Calculations on CsCdClI2 (Pmmm) (+0.5% biaxial strain in the (010) plane) with HSE06@PBE yield a calculated smallest direct gap of 2.597 eV.